Within PBEsol, AlBN2 [Cm] is found to have a lowest optical phonon at the zone centre (negative if imaginary) of 238.2 cm⁻¹ and a mean electronic relative permittivity of 4.984.
α-OPb [P4/nmm] (-1.5% (001) biaxial strain, out-of-plane dimension fixed) was studied in rev-vdW-DF2, where its calculated band gap equals 1.1 eV. Experimentally, unstrained OPb (litharge (α, tetragonal), P4/nmm) has a band gap of 1.9 eV.
FeMnPd6 [Fm-3m] was studied in PBE (remark: doubtful), where its spin polarisation near the Fermi level equals 6.47 %.
wurtzite ZnTe [P63mc] (+1% biaxial strain in the (0001) plane) was studied in PBE, where its energy relative to the unstrained cell equals 1.566 meV/atom and its mean in-plane stress, positive in tension equals 0.916 GPa.